Computed values

1. noncrystalline SiO2 surface with 4.1 OH per 100 Å², etch step (*O)SiF3 + CHF3(g) → *OCHF2 + SiF4(g) (CHF3 breaking the last Si-O back bond; once the site has reacted with 2 HF), Si site with initial Si-F bond lengths of 1.56, 1.57 and 1.57 Å and Si-O of 1.60 Å, cleavage of the 1.60 Å bond, 1.45 nm² surface cell: r²SCAN+rVV10 (remark: one patch of a glass that a learned potential made; one site of one small amorphous model; the saddle may be that of another motion; the surface is metastable, as it has a lower form) computed thin-slab bandgap (transition state, surface states included) 2.62 eV
2. (0001) surface of β-Si3N4 covered with NH2 (6.0 nm⁻²) and NH (6.0 nm⁻²), reaction N-H* + N-Ta(NMe2)4* → (N)2Ta(NMe2)3* + HNMe2 (later ligand exchange; following N-H* + Ta(NMe2)5 → N-Ta(NMe2)4* + HNMe2; the grafted Ta is bonded to one NH of the surface), in-plane supercell area of 1.50 nm²: HSE06-D3(BJ)//r²SCAN+rVV10 computed thin-slab E_g including surface states prior to reaction 4.13 eV, highest occupied level of the slab relative to the vacuum level before the reaction -4.94 eV, lowest unoccupied eigenvalue of the slab prior to the step (E_vac = 0) -0.81 eV, computed electronic gap of the thin slab model with its surface states in the TS structure 3.92 eV
3. GaN(10-10), with one NH2 on each top Ga and one H on each top N, reaction N-H* + WF6 → N-WF5* + HF (first ligand exchange), 0.99 nm² cell: HSE06-D3(BJ)//r²SCAN+rVV10 (remark: other bonds change too) computed electronic gap of the thin slab model with its surface states in the TS structure 3.61 eV, computed electronic gap of the thin slab model with its surface states following the reaction and release of any volatile product 3.60 eV, highest occupied orbital energy E_HOMO of the reacted slab (vacuum level at zero, any gaseous product desorbed) -7.77 eV, energy of the slab's lowest unoccupied state relative to the vacuum level after reaction and removal of any gas-phase product -4.17 eV
4. AlN(11-20) (clean surface), neutral Sb atom on N's site, in-plane supercell area of 1.07 nm²: r²SCAN+rVV10 (remark: includes a rearrangement of the surface; its k-points omit Γ, so the gap may be too wide) computed gap of the thin slab with its surface states (with Sb in the fifth atomic layer) 2.70 eV
5. Si2N2O (amorphous, surface groups per nm²: 1.7 NH2, 3.4 OH, 3.4 NH), etch step (*NH)2(*O)SiF + HF(g) + HF(g) → (*NH)2SiF2 + *OH + HF(g) (HF breaking the Si-O back bond, with a second HF as the proton's relay), site: Si, initial bonds (Å): F 1.59, O 1.64, N 1.69, N 1.71, bond broken: 1.64 Å, cell area: 1.18 nm²: r²SCAN+rVV10 (remark: one patch of a glass that a learned potential made; one site of one small amorphous model; the surface is metastable, as it has a lower form) computed E_g of the thin slab before reaction, surface states included 4.44 eV
6. H/Ge(110) at a coverage of one H on every top-layer Ge atom, etch step (*Ge)(*GeH)GeF2 + H2O(g) → (*Ge)GeF2(OH) + *GeH2 (H2O breaking the Ge-Ge chain bond; once the site has reacted with 1 HF), simulation cell of 1.36 nm²: HSE06-D3(BJ)//r²SCAN+rVV10 (remark: its k-points omit Γ, so the gap may be too wide) computed E_g of the thin slab before reaction, surface states included 2.41 eV, highest occupied level of the slab relative to the vacuum level before reaction -5.42 eV, vacuum-referenced lowest unoccupied eigenvalue of the slab prior to the step -3.01 eV, computed thin-slab bandgap (transition state, surface states included) 1.88 eV, computed HOMO–LUMO gap of the thin slab with the reaction products adsorbed, including surface states 2.22 eV
7. 4H-SiC(11-20):H surface, reaction AlCH3(g) + H* → AlH(CH3)* (insertion in a surface bond) at a surface Si atom, in-plane supercell area of 1.07 nm²: HSE06-D3(BJ)//r²SCAN+rVV10 (remark: its k-points omit Γ, so the gap may be too wide) computed thin-slab E_g including surface states prior to reaction 4.53 eV, highest occupied level of the slab relative to the vacuum level before the reaction -5.99 eV, lowest unoccupied eigenvalue of the slab prior to the step (E_vac = 0) -1.46 eV, computed electronic gap of the thin slab model with its surface states in the TS structure 2.69 eV, computed HOMO–LUMO gap of the thin slab with adsorbed reaction products (including surface states) 3.89 eV
8. clean amorphous InGaZnO4 surface, etch step NF3(g) → F (on 2 Zn) + NF2 (on 1 O) (NF3 breaking its N-F bond), simulation cell of 1.16 nm²: HSE06-D3(BJ)//r²SCAN+rVV10 (remark: one patch of a glass that a learned potential made) computed E_g of the thin slab before reaction, surface states included 2.99 eV, highest occupied level of the slab relative to the vacuum level before reaction -8.03 eV, vacuum-referenced lowest unoccupied eigenvalue of the slab prior to the step -5.04 eV, computed thin-slab bandgap (transition state, surface states included) 2.96 eV, computed HOMO–LUMO gap of the thin slab with the reaction products adsorbed, including surface states 2.90 eV
9. clean amorphous Al2O3 surface, etch step *OH + *OH → *O + H2O(g) (H2O forming from OH and a neighbouring OH; once the site has reacted with 2 HCl), before the step the site O has bonds of 0.97 (to H) and 1.85, 1.88 and 2.40 Å (to Al), of which the 0.97 Å one breaks, 1.11 nm² slab cell: HSE06-D3(BJ)//r²SCAN+rVV10 (remark: one patch of a glass that a learned potential made) computed thin-slab bandgap (transition state, surface states included) 5.53 eV, computed gap between the highest occupied and lowest unoccupied levels of the thin slab, surface states included, after the step and loss of any gaseous product 5.42 eV, top of the slab's occupied states relative to vacuum at the end of the step, with any evolved gas removed -8.55 eV, slab LUMO energy vs. vacuum after reaction, with any gas-phase product removed -3.14 eV
10. AlN(0001) carrying three F atoms per four outermost-layer Al atoms, etch step *AlF + *N + HF(g) + HF(g) → *AlF-F + *N-H + HF(g) (HF splitting its H-F bond over AlF and N, with a second HF as the proton's relay), starting coordination of one N at the site: 4 Al at 1.91, 1.93, 1.94, 1.95 Å, A_cell = 1.00 nm²: HSE06-D3(BJ)//r²SCAN+rVV10 (remark: one edge is a state of the slab's back; other bonds change too; the polar slab has an unscreened field) computed gap between the highest occupied and lowest unoccupied levels of the thin slab, surface states included, after the step and loss of any gaseous product 3.89 eV, top of the slab's occupied states relative to vacuum at the end of the step, with any evolved gas removed -8.58 eV, slab LUMO energy vs. vacuum after reaction, with any gas-phase product removed -4.69 eV
11. bare GaAs(110), etch step (*As)2(*AsH)GaF → the surface without it + GaF(g) (GaF leaving; once the site has reacted with 1 HF), 1.35 nm² cell: HSE06-D3(BJ)//r²SCAN+rVV10 (remark: its k-points omit Γ, so the gap may be too wide) computed E_g of the thin slab before reaction, surface states included 2.06 eV, highest occupied level of the slab relative to the vacuum level before reaction -5.92 eV, vacuum-referenced lowest unoccupied eigenvalue of the slab prior to the step -3.86 eV, computed gap between the highest occupied and lowest unoccupied levels of the thin slab, surface states included, after the step and loss of any gaseous product 1.75 eV, top of the slab's occupied states relative to vacuum at the end of the step, with any evolved gas removed -5.64 eV, slab LUMO energy vs. vacuum after reaction, with any gas-phase product removed -3.89 eV
12. H/Si(111) at a coverage of one H on every top-layer Si atom, etch step (*Si)3SiH + OH(g) → (*Si)3Si• + H2O(g) (OH• taking H), simulation cell of 1.15 nm²: HSE06-D3(BJ)//r²SCAN+rVV10 (remark: its k-points omit Γ, so the gap may be too wide) computed E_g of the thin slab before reaction, surface states included 1.85 eV, highest occupied level of the slab relative to the vacuum level before reaction -5.27 eV, vacuum-referenced lowest unoccupied eigenvalue of the slab prior to the step -3.42 eV, computed gap between the highest occupied and lowest unoccupied levels of the thin slab, surface states included, after the step and loss of any gaseous product 1.50 eV, top of the slab's occupied states relative to vacuum at the end of the step, with any evolved gas removed -5.30 eV, slab LUMO energy vs. vacuum after reaction, with any gas-phase product removed -3.80 eV
13. (2×1) Si0.5Ge0.5(100) with one hydrogen atom chemisorbed on each atom of the surface dimers, etch step (*Si)GeH3 → *SiH + GeH2(g) (GeH2 leaving; once the site has reacted with 2 H2), before its 1.53 and 2.40 Å bonds break, the reacting Ge has bonded neighbors H at 1.53, 1.53, 1.54 Å and Si at 2.40 Å, simulation cell area 1.22 nm²: r²SCAN+rVV10 (remark: its k-points omit Γ, so the gap may be too wide; one random arrangement of the alloy; the saddle covers only part of the step) computed thin-slab bandgap (transition state, surface states included) 1.84 eV
14. bare (010) surface of β-Ga2O3, etch step (*F)(*O)2(*OH)GaF2 → the surface without it + GaF3(g) (GaF3 leaving; once the site has reacted with 3 HF), simulation cell of 1.37 nm²: HSE06-D3(BJ)//r²SCAN+rVV10 (remark: other bonds change too; the surface is metastable, as it has a lower form) computed gap between the highest occupied and lowest unoccupied levels of the thin slab, surface states included, after the step and loss of any gaseous product 3.03 eV, top of the slab's occupied states relative to vacuum at the end of the step, with any evolved gas removed -7.04 eV, slab LUMO energy vs. vacuum after reaction, with any gas-phase product removed -4.01 eV
15. bare HfO2(-111) (monoclinic), reaction TiCl4 → TiCl3* + Cl* (dissociative adsorption), in-plane supercell area of 1.31 nm²: HSE06-D3(BJ)//r²SCAN+rVV10 computed thin-slab E_g including surface states prior to reaction 5.62 eV, highest occupied level of the slab relative to the vacuum level before the reaction -7.55 eV, lowest unoccupied eigenvalue of the slab prior to the step (E_vac = 0) -1.94 eV, computed electronic gap of the thin slab model with its surface states in the TS structure 3.49 eV, computed HOMO–LUMO gap of the thin slab with adsorbed reaction products (including surface states) 3.68 eV
16. (2×1)-reconstructed diamond(100) surface, each dimer carbon bonded to a single H, etch step (*C)2(*CH)CH + CF3(g) → (*C)2(*CH)C• + CHF3(g) (CF3• taking H), simulation cell of 1.01 nm²: r²SCAN+rVV10 (remark: its k-points omit Γ, so the gap may be too wide) computed E_g of the thin slab before reaction, surface states included 4.36 eV, computed thin-slab bandgap (transition state, surface states included) 1.70 eV, computed gap between the highest occupied and lowest unoccupied levels of the thin slab, surface states included, after the step and loss of any gaseous product 2.60 eV
17. bare hexagonal La2O3(0001), etch step *OH + *OH → *O + H2O(g) (H2O forming from OH and a neighbouring OH; once the site has reacted with 2 HCl), 1.20 nm² cell: HSE06-D3(BJ)//r²SCAN+rVV10 (remark: other bonds change too) computed thin-slab bandgap (transition state, surface states included) 5.16 eV, computed gap between the highest occupied and lowest unoccupied levels of the thin slab, surface states included, after the step and loss of any gaseous product 5.25 eV, top of the slab's occupied states relative to vacuum at the end of the step, with any evolved gas removed -6.98 eV, slab LUMO energy vs. vacuum after reaction, with any gas-phase product removed -1.73 eV
18. clean Si(001)-2×1, strained by −1.5% in its plane, neutral As atom on Si's site, in-plane supercell area of 2.29 nm²: HSE06-D3(BJ)//r²SCAN+rVV10 (remark: a carrier lies partly on the slab's underside; its electronic state is in doubt; its k-points omit Γ, so the gap may be too wide) computed gap of the thin slab with its surface states (with As in the third atomic layer (between the dimer rows)) 0.19 eV, highest occupied level of the slab (with As in the third atomic layer (between the dimer rows), relative to vacuum) -4.68 eV, lowest unoccupied level of the slab (with As in the third atomic layer (between the dimer rows), relative to vacuum) -4.50 eV, computed gap of the thin slab with its surface states (with As in the third atomic layer (under a dimer row)) 0.31 eV, highest occupied level of the slab (with As in the third atomic layer (under a dimer row), relative to vacuum) -4.79 eV, lowest unoccupied level of the slab (with As in the third atomic layer (under a dimer row), relative to vacuum) -4.48 eV